Q: What does rVV10 give for rhombohedral PbSnAs2 (R3m)?
A: The lowest zone-center optical phonon frequency (negative if imaginary) is 42.52 1/cm.